When the reaction Ru(C2H5)Cp(CO)2* → Ru(cyclo[CCHCHCHCH])(C2H5)(CO)2* + H* on Ru(10-15) precovered with 8.9 CO per nm² (1.69 nm² cell) is calculated with harmonic transition-state theory on r2SCAN+rVV10//rev-vdW-DF2 (remark: the same calculation in rev-vdW-DF2 missed its lab check on clean surfaces' barriers; the barrier may be far too high, as the path may not begin at the reactant's lowest pose; may be too fast, as any rise to the separated fragments isn't counted), the log10(kf/s⁻¹) at 200 °C is 3.8, the log10(kf/s⁻¹) at 300 °C is 5.4 and the log10(kf/s⁻¹) at 400 °C is 6.5.
When the reaction Ir(CH2CHCHCH2)(Cp)* → Ir(Cp)* + CH2CHCHCH2* on Ir(100) is calculated with harmonic transition-state theory on r2SCAN+rVV10//rev-vdW-DF2 (remark: the same calculation in rev-vdW-DF2 missed its lab check on barriers; the path may rise further; only an estimate, as no saddle converged), the log10(kf/s⁻¹) at 200 °C is -3.9, the log10(kf/s⁻¹) at 300 °C is -0.9, the log10(kf/s⁻¹) at 400 °C is 1.2, the lg(k_rev/s⁻¹) at 300 °C, site-normalised, unit coverages is -40.4 and the log₁₀ of the surface reaction probability per collision from the gas phase at 300 °C is -1.6.
We ran harmonic transition-state theory on optB88-vdW//rev-vdW-DF2 on the loss of H from Rh(acac)(CO)₂* to give Rh(CH₃C(O)CHC(CH₂)O)(CO)₂* and H* on Rh(211) precovered by Si at 4.5 per nm² (1.78 nm² cell, acac: acetylacetonate) (remark: the same calculation in rev-vdW-DF2 missed its lab check on clean surfaces' barriers; may be too fast, as any rise to the separated fragments isn't counted) and found that its log10(kf/s⁻¹) at 200 °C is 6.4, its log10(kf/s⁻¹) at 300 °C is 7.5, its log10(kf/s⁻¹) at 400 °C is 8.3 and its log₁₀ of the surface reaction probability per collision from the gas phase at 300 °C is 0.0.